WTe$_2$MoO$_{12}$ [P4/mmm, No. 123]
functional: PBE
remark: doubtful: it includes the strain energy of another functional's geometry
energy of formation: -1.19 eV per atom

Sb2S3 [C2/m]
functional: rev-vdW-DF2
energy of formation: -0.35 eV per atom
measured: Sb2S3 (amorphous): formation enthalpy -147 kJ/mol (298 K)